According to SevenNet-0 (machine-learned potential), Co4 Fe1 Mn1 Ni4 in Pmm2, No. 25 has a shear modulus (Hill average) of 64.35 GPa, a Young's modulus (Hill average) of 168.9 GPa, a highest zone-centre vibration of the computed cell of 280.4 cm⁻¹, an energy of mixing from MnFe5Ni4 and MnCo5Ni4 in the Pmmm structure of 24.27 meV/atom, a Poisson's ratio (Hill average) of 0.312 and a longitudinal speed of sound in a polycrystal of 5.124 km/s. According to DFT-PBEsol, Cu1 Ge2 Mg3 Y3 in P-62m, No. 189 has a shear modulus (Hill average) of 52.51 GPa, a Young's modulus (Hill average) of 126.9 GPa, an elastic constant C11 of 132.0 GPa, an elastic constant C12 of 28.86 GPa, an elastic constant C13 of 54.74 GPa and an elastic constant C33 of 113.2 GPa. According to MACE-MPA-0 (machine-learned potential), Ta3VMn2Os2 in I4mm has a shear modulus (Hill average) of 98.30 GPa, a Young's modulus (Hill average) of 262.7 GPa, a highest zone-centre vibration of the computed cell of 259.5 cm⁻¹, an energy of mixing from Ta2MnOs and V2MnOs in the P4/mmm structure of 22.73 meV/atom, a Poisson's ratio (Hill average) of 0.337 and a longitudinal speed of sound in a polycrystal of 5.098 km/s. At the PET-OMAD-S (machine-learned potential) level, SrPb4Se5 in Immm shows a shear modulus (Hill average) of 22.73 GPa, a Young's modulus (Hill average) of 58.74 GPa, a Poisson's ratio (Hill average) of 0.292, a longitudinal speed of sound in a polycrystal of 3.200 km/s, a transverse speed of sound in a polycrystal of 1.734 km/s and an elastic Debye temperature of 187.9 K. At the rVV10 level, Bi1 In1 S1 in C2/m, No. 12 shows a shear modulus (Hill average) of 9.54 GPa, a Young's modulus (Hill average) of 24.57 GPa and a Poisson's ratio (Hill average) of 0.287. According to rev-vdW-DF2, Sb2 Te5 in C2/m, No. 12 has a shear modulus (Hill average) of 9.07 GPa, a Young's modulus (Hill average) of 22.77 GPa and a Poisson's ratio (Hill average) of 0.255. At the PET-OMAD-S+D3(BJ) (machine-learned potential) level, As2 Li4 Sr1 in R-3m, No. 166 shows a shear modulus (Hill average) of 37.56 GPa, a Young's modulus (Hill average) of 87.36 GPa, an elastic constant C11 of 107.0 GPa, an elastic constant C12 of 17.27 GPa, an elastic constant C13 of 11.30 GPa and an elastic constant C33 of 96.01 GPa. At the PET-OMat-S (machine-learned potential) level, Cr1 Os3 Ru2 V6 in Immm, No. 71 shows a shear modulus (Hill average) of 107.9 GPa, a Young's modulus (Hill average) of 283.7 GPa, a highest zone-centre vibration of the computed cell of 295.4 cm⁻¹, an energy of mixing from V6CrRu5 and V6CrOs5 in the Immm structure of -9.886 meV/atom, a Poisson's ratio (Hill average) of 0.315 and a longitudinal speed of sound in a polycrystal of 5.865 km/s. According to PET-OMat-S (machine-learned potential), Co1 Fe1 Mn8 Pt6 in Fmmm, No. 69 (remark: not the ground state) has a shear modulus (Hill average) of 53.60 GPa, a Young's modulus (Hill average) of 138.1 GPa, a highest zone-centre vibration of the computed cell of 261.2 cm⁻¹, an energy of mixing from Mn4FePt3 and Mn4CoPt3 in the Pmmm structure of 1.872 meV/atom, a Poisson's ratio (Hill average) of 0.289 and a longitudinal speed of sound in a polycrystal of 3.804 km/s. At the PET-OMat-S (machine-learned potential) level, Ga7 Zr3 in C2/m, No. 12 shows a shear modulus (Hill average) of 54.39 GPa, a Young's modulus (Hill average) of 136.4 GPa, a Poisson's ratio (Hill average) of 0.254, a longitudinal speed of sound in a polycrystal of 4.831 km/s, a transverse speed of sound in a polycrystal of 2.773 km/s and an elastic Debye temperature of 350.7 K. At the PET-MAD-S 1.6 (machine-learned potential) level, Al1 Ga2 In3 P6 in Cm, No. 8 shows a shear modulus (Hill average) of 38.75 GPa, a Young's modulus (Hill average) of 98.38 GPa, a highest zone-centre vibration of the computed cell of 408.6 cm⁻¹, an energy of mixing from InGaP2 and InAlP2 in the Cm structure of -0.042 meV/atom, a Poisson's ratio (Hill average) of 0.270 and a Vickers hardness (empirical estimate) of 5.851 GPa. At the PET-OMat-S (machine-learned potential) level, Al1 Cu1 Te2 in I-42d, No. 122 shows a shear modulus (Hill average) of 21.31 GPa, a Young's modulus (Hill average) of 55.98 GPa, an elastic constant C11 of 67.40 GPa, an elastic constant C12 of 40.87 GPa, an elastic constant C13 of 41.51 GPa and an elastic constant C33 of 67.31 GPa. At the EAM (force field) level, Pd3Cu2 in I4/mmm shows a shear modulus (Hill average) of 44.68 GPa, a Young's modulus (Hill average) of 122.5 GPa, an elastic constant C11 of 231.9 GPa, an elastic constant C12 of 103.2 GPa, an elastic constant C13 of 144.2 GPa and an elastic constant C33 of 178.6 GPa. According to PET-OMAD-S (machine-learned potential), C1 Si1 Zr3 in Cmcm, No. 63 has a shear modulus (Hill average) of 82.03 GPa, a Young's modulus (Hill average) of 205.1 GPa and a Poisson's ratio (Hill average) of 0.250. At the EAM (force field) level, Mo2 Ta1 W3 in P4/mmm, No. 123 shows a shear modulus (Hill average) of 125.9 GPa, a Young's modulus (Hill average) of 326.0 GPa, an elastic constant C11 of 427.9 GPa, an elastic constant C12 of 183.5 GPa, an elastic constant C13 of 184.6 GPa and an elastic constant C33 of 426.0 GPa. At the DFT-PBEsol level, Ga4 Se3 Te3 in Cm, No. 8 shows a shear modulus (Hill average) of 17.85 GPa, a Young's modulus (Hill average) of 44.11 GPa, a Poisson's ratio (Hill average) of 0.236, a longitudinal speed of sound in a polycrystal of 3.102 km/s and a transverse speed of sound in a polycrystal of 1.824 km/s. At the MACE-MPA-0 (machine-learned potential) level, Al1 Nb1 O4 in P2, No. 3 shows a shear modulus (Hill average) of 13.06 GPa, a Young's modulus (Hill average) of 31.49 GPa and a Poisson's ratio (Hill average) of 0.205. At the SevenNet-l3i5 (machine-learned potential) level, Ir7Ga in Fm-3m shows a shear modulus (Hill average) of 107.5 GPa, a Young's modulus (Hill average) of 291.3 GPa, an elastic constant C11 of 425.6 GPa, an elastic constant C12 of 289.8 GPa, an elastic constant C44 of 146.2 GPa and a Poisson's ratio (Hill average) of 0.355. According to PET-OMat-S+D3(BJ) (machine-learned potential), Al1 In1 Pt4 Sb2 Ti4 in I-4, No. 82 has a shear modulus (Hill average) of 60.44 GPa, a Young's modulus (Hill average) of 159.7 GPa, a highest zone-centre vibration of the computed cell of 331.9 cm⁻¹, a Poisson's ratio (Hill average) of 0.321, a longitudinal speed of sound in a polycrystal of 4.807 km/s and a transverse speed of sound in a polycrystal of 2.469 km/s. At the MACE-MPA-0 (machine-learned potential) level, Cd1 Hg1 S3 Se1 Zn2 in Cm, No. 8 shows a shear modulus (Hill average) of 20.37 GPa, a Young's modulus (Hill average) of 54.39 GPa, a highest zone-centre vibration of the computed cell of 285.7 cm⁻¹, an energy of mixing from Hg2Zn2S3Se and Cd2Zn2S3Se in the Cm structure of -1.185 meV/atom, a Poisson's ratio (Hill average) of 0.335 and a longitudinal speed of sound in a polycrystal of 3.934 km/s. At the PET-OMAD-S (machine-learned potential) level, Al2 As5 Ga1 In3 P1 in Cm, No. 8 shows a shear modulus (Hill average) of 30.18 GPa, a Young's modulus (Hill average) of 77.73 GPa, a highest zone-centre vibration of the computed cell of 412.1 cm⁻¹, an energy of mixing from In3GaAl2As6 and In3GaAl2P6 in the Cm structure of 0.018 meV/atom, a Poisson's ratio (Hill average) of 0.288 and a Vickers hardness (empirical estimate) of 4.557 GPa. At the DFT-PBEsol level, Ge2 Sr1 in R-3m, No. 166 shows a shear modulus (Hill average) of 32.47 GPa, a Young's modulus (Hill average) of 80.45 GPa, an elastic constant C11 of 96.62 GPa, an elastic constant C12 of 32.86 GPa, an elastic constant C13 of 29.47 GPa and an elastic constant C33 of 86.02 GPa. At the PET-OMat-S (machine-learned potential) level, La3 Ni1 Pt2 Sn3 in P-62m, No. 189 shows a shear modulus (Hill average) of 37.75 GPa, a Young's modulus (Hill average) of 98.99 GPa, an elastic constant C11 of 129.7 GPa, an elastic constant C12 of 52.74 GPa, an elastic constant C13 of 72.67 GPa and an elastic constant C33 of 134.2 GPa. At the PET-OMAD-S (machine-learned potential) level, Pd8 Pt1 in I4/mmm, No. 139 shows a shear modulus (Hill average) of 40.26 GPa, a Young's modulus (Hill average) of 113.6 GPa, an elastic constant C11 of 285.9 GPa, an elastic constant C12 of 152.4 GPa, an elastic constant C13 of 201.3 GPa and an elastic constant C33 of 235.4 GPa.